With ωB97M-V//r2SCAN+rVV10, we obtain for the etch step (*O)3Si(OH) + HCl(g) → (*O)3SiCl + H2O(g) (HCl replacing OH) on hydroxylated α-cristobalite SiO2(101) with 4.9 single silanols per nm² (in-plane supercell area: 1.63 nm2) (remark: not checked against measurements) a binding energy of the reactant on the surface before reaction (negative if bound) of -0.33 eV, a ΔEr from isolated reactants to desorbed products of 0.29 eV, an energy of the separated products relative to the separated reactants, at the most favourable site found of 0.19 eV, a reaction energy with products still adsorbed, relative to the separated reactants of -0.08 eV and an energy of the desorbed gaseous product relative to its adsorbed state of 0.37 eV.
With r2SCAN on r2SCAN+rVV10 geometries, we obtain for one N2 molecule in a-SiBCN containing 8 at.% H (Si28B24N54C8H10 cell) (remark: not checked against measurements; the glass is a bond-switching model; for the intact gas, which may also react with the glass; in some cells counted from a lower form of the glass, or what the saddle joins is unconfirmed, or the top is approximate, as no saddle converged) a 5-cell median of the bottleneck energy on the easiest diffusion path through the glass, relative to the most stable site of 1.69 eV.
Calculations on thermal-mode ALD of NiSi, step 1 Ni(CH2CHCH2)2, step 2 SiH4, step 3 H2, on the NiSi(111) growth surface with both Ni and Si in the terminating layer (doses: 10 Pa for 2 s then 100 Pa for 10 s then 100 Pa for 10 s, with 5 s purges) with a mean-field microkinetic model on optB88-vdW//rev-vdW-DF2 (worse than guessing on published processes) (remark: this model missed its lab check; growth from the precursor alone may be false; the model has no sink for the precursor's carbon, so any that stays limits growth; no growth of NiSi, with solid C favoured; that may be false, as this functional puts deposition too far uphill) yield a net Ni loading per cycle at T = 100 °C of 0.00 atoms/nm², a net Si loading per cycle at T = 100 °C of 0.00 atoms/nm², a net Ni loading per cycle at T = 200 °C of 0.030 atoms/nm² and a net Si loading per cycle at T = 200 °C of 0.030 atoms/nm².
With DFT (r2SCAN), we obtain for nitrogen substituting for oxygen in amorphous gallium zinc oxide with Ga:Zn = 1:1 (at the oxygen site whose three bonds to gallium measured 1.88, 1.88 and 1.97 Å before defect formation) (remark: a learned potential made the glass; not checked against measurements, and a related check on crystals missed; one site in one model) a (+/-) thermodynamic transition level above the valence band edge of 0.60 eV.
With transition-state theory on rev-vdW-DF2//r2SCAN+rVV10, we obtain for the reaction PhSH → SPh* + H* (by S-H scission; PhSH = benzenethiol) on amorphous HfO2 with 6.7 OH/nm² (surface cell area 1.19 nm², p = 10 Pa) (remark: this method missed its lab check on sticking probabilities; one patch of a glass that a learned potential made; the product can fall back, so it assumes a further step that takes 1 s; with estimated vibrations) a log10 of the net turnover frequency in s⁻¹ at 150 °C, neglecting competing reactions of -4.6, a log10 of the net turnover frequency in s⁻¹ at 250 °C, neglecting competing reactions of -6.4, a log10 of the net turnover frequency in s⁻¹ at 350 °C, neglecting competing reactions of -7.6 and a log10 of the net turnover frequency in s⁻¹ at 450 °C, neglecting competing reactions of -8.5.
With LAK on r2SCAN geometries, we obtain for an O atom (bonded to 2 In, 1 Ga and 1 Zn; 3.70 Å from the defect) at interstitial H (charge +1; as a hydroxyl; nearest metals Zn at 2.5 Å, Zn at 2.5 Å, In at 2.6 Å, In at 2.8 Å and In at 3.1 Å) in amorphous InGaZnO4 (remark: such values missed their lab check; a learned potential made the glass; includes a lasting rearrangement of the glass) a NQCC C_Q for ¹⁷O of 1.74 MHz.
Calculations on a rutile-type TiO2–SiO2 superlattice with (001) interfaces (layers alternately 7 and 1 cation planes thick, unstressed C2/m cell, parent rutile coordinate system with a ≤ b) with DFT-PBEsol (remark: the same calculation in r2SCAN+rVV10 missed its lab check; undoped rutile TiO2 comes out much too soft) yield a frequency of the a-polarised soft phonon of 76 cm-1, a soft-mode frequency along the b axis of 76 cm-1, a soft-mode frequency (E ∥ c) of 112 cm-1, a relative contribution of the soft mode to the lattice dielectric constant along a of 0.12, a b-axis soft-mode contribution normalized to the b-axis ionic dielectric constant of 0.12 and a proportion of the ionic dielectric response along c arising from the soft phonon of 0.58.
Calculations on an In atom (bonded to 6 O at 2.12 to 2.34 Å) (the lower in coupling of 2 such) in amorphous In-Zn oxide (In:Zn = 1:1) (defect-free, quenched sample 4) with LAK on r2SCAN geometries (remark: such values missed their lab check, which had only other elements; a learned potential made the glass) yield a C_Q (e²qQ/h) of ¹¹⁵In of 170 MHz.
With optB88-vdW//rev-vdW-DF2, we obtain for the reaction CF* → C* + F* on Ir(111) (remark: not checked against measurements) a reaction energy E_rxn, non-interacting separate adsorbates of 0.56 eV.
With HSE06 on r2SCAN geometries, we obtain for the recoil ejection of SiF2 from the surface of Si0.5Ge0.5(100)-(2×1):H surface (initially one H per dimer atom) with HF added at a coverage of 1.6 nm⁻² (kick along the outward normal to the group SiF2 as a whole, which has 1 Si-Si and 1 Si-Ge bonds to the surface and whose Si lies 1.45 Å below the highest atom, 1.22 nm² cell at 0 K) (remark: not checked against measurements) a frozen-fragment dissociation energy for loss of neutral SiF2 of 3.41 eV.
With r2SCAN+rVV10, we obtain for an adatom of H on free-standing monolayer GeSe (puckered) (remark: not checked against measurements) a zero-charge defect formation energy, H2 gas reservoir of 1.00 eV.
Calculations on B-doped rocksalt Al0.75Sc0.25N with 12.5% of the cation sites substituted (cell and ions relaxed to zero stress, single Al30Sc12B6N48 SQS cell) with r2SCAN+rVV10 (remark: this method missed its lab check) yield an energy relative to the wurtzite phase of 159.3 meV per formula unit.
With DFT (r2SCAN), we obtain for a substitutional silicon impurity (SiC) in cubic diamond (C) (defect charge of 0) (remark: such values missed their lab check) a mean initial-state C 1s binding energy shift of 4 atoms at 1.7 Å from the defect centre, relative to the pristine crystal of -1.27 eV, a mean initial-state C 1s binding energy shift of 11 atoms at 2.6 Å from the defect centre, relative to the pristine crystal of 0.09 eV and a mean initial-state C 1s binding energy shift of 4 atoms at 3.0 Å from the defect centre, relative to the pristine crystal of 0.09 eV.
Calculations on zinc blende GaN with Li on 12.5% of the cation sites and Nb on 12.5% of the cation sites (stress-free, one quasi-random Ga36Li6Nb6N48 cell) with DFT (r2SCAN) (remark: not checked against measurements) yield an energy relative to the wurtzite phase of -47.8 meV per formula unit.
With r2SCAN+rVV10, we obtain for a SrRuO3/t-PbTiO3 (P4mm)/SrRuO3 (001) junction with RuO2-terminated electrodes at zero bias (short circuit) (21 cation planes thick, ending in PbO, cubic perovskite SrRuO3 strained to fit the film, abrupt single-domain model, planes counted from the interface that the polarization points away from) (remark: not checked against measurements) a layer-projected DOS at the Fermi energy, cation layer 1 of 0.061 per eV per cation, a layer-projected DOS at the Fermi energy, cation layer 2 of 0.017 per eV per cation, a layer-projected DOS at the Fermi energy, cation layer 3 of 0.0017 per eV per cation, a layer-projected DOS at the Fermi energy, cation layer 4 of 0.00045 per eV per cation, a layer-projected DOS at the Fermi energy, cation layer 5 of 3.4e-05 per eV per cation and a layer-projected DOS at the Fermi energy, cation layer 6 of 1.5e-05 per eV per cation.
With vdW-DF2, we obtain for O3/(2×1)-O/W(110) with half a monolayer of threefold-site O (coverage 0.88 per nm², reacted: split into 3 × O (on W), 2 O-O bonds opened) a shortest bond length between an O atom of the adsorbate and an W atom of the surface of 2.03 Å.
With a collision-limit estimate on ωB97M(2)//PBE0-D3(BJ), we obtain for the gas-phase reaction Cr(CO)5(NMe3) → Cr(CO)4(NMe3) + CO (remark: not checked against measurements) a log10 of an upper bound on the high-pressure rate constant in s⁻¹ at 200 °C of 2.8, a log10 of an upper bound on the high-pressure rate constant in s⁻¹ at 300 °C of 5.7 and a log10 of an upper bound on the high-pressure rate constant in s⁻¹ at 400 °C of 7.7.
With ωB97M-V//ωB97X-D3(BJ), we obtain for AuCl(PF3)⁻(g) → AuCl(g) + PF3⁻(g) (remark: not checked against measurements) an E_diss at 0 K of 3.52 eV.
Calculations on an N vacancy near the interface of a SiO2 layer on top of Si3N4 (4.6 Å from interface 1 in a-Si3N4, coordinated by 3 Si) with hybrid DFT (HSE06) (remark: one site in one model) yield a total spin moment in charge state -2 of 1 μB, a smallest Si-Si interatomic distance across the vacant site (charge state -2) of 2.31 Å and a max. Hirshfeld spin per atom (Si, q = -2) of 0.55 μB.
With HSE06 (relaxed in HSE06), we obtain for H_i in a-In-Ga-Zn-O (In:Ga:Zn = 3:1:1) (168-atom model no. 6) (remark: a learned potential made the glass; the activation energy is too high, to judge by measurements) a long-range migration barrier from the lowest-energy site, charge state +1 of 1.48 eV.
Calculations on Co substituting for Si at the coincidence interface of B20 CoSi(001) with two sheets of graphene (one antisite atom per 0.77 nm², matched at 4:15 surface cells, rotated by 15°, graphene strained by 0.8% and -3%) with rev-vdW-DF2 (remark: not checked against measurements; an idealized interface, with no sites tried inside the graphene; the interface was relaxed in a higher electronic state) yield an impurity segregation energy at the most favourable site with respect to a substitutional lattice site in bulk CoSi (negative = exothermic) of -0.16 eV.
Calculations on an N dangling bond bonded to two Si, close to the interface of Si3N4 on (001) Si (3.1 Å into the a-Si3N4 from interface 1) with TASK (remark: one site in one model; shallow levels aren't counted) yield a q for all EF within the Si band gap of -1 e.
With LAK on r2SCAN geometries, we obtain for an O atom (bonded to 2 Ga and 1 Zn; 2.68 Å from the defect) at an O vacancy holding one H (charge +1; as H on metal; the missing O was bonded to 1 In, 1 Ga and 2 Zn; nearest metals Ga at 1.7 Å, Zn at 2.1 Å, Zn at 2.3 Å, In at 2.8 Å and Ga at 3.5 Å) in a-In–Ga–Zn–O with cation ratio In:Ga:Zn = 1:3:2 (remark: such values missed their lab check; a learned potential made the glass) a NQCC C_Q for ¹⁷O of 4.67 MHz.
Calculations on platinum on the gallium site (PtGa) in CuAu-type InGaAs2 (spin magnetic moments of 0 and 1 μB in charge states +1 and 0, respectively) with hybrid DFT (HSE06) (remark: the spin is unsure; such values missed their lab check) yield a Franck–Condon energy EFC in final charge state +1, from the ground-state geometry of initial charge state 0 of 0.08 eV, a Huang–Rhys factor S for relaxation in charge state +1 from the geometry of charge state 0 of 5.4, an energy of the effective phonon mode at charge +1, 1D configuration coordinate for the +1/0 transition of 12 meV, a Franck–Condon energy EFC in final charge state 0, from the ground-state geometry of initial charge state +1 of 0.08 eV, a Huang–Rhys factor S for relaxation in charge state 0 from the geometry of charge state +1 of 5.7 and an energy of the effective phonon mode at charge 0, 1D configuration coordinate for the +1/0 transition of 13 meV.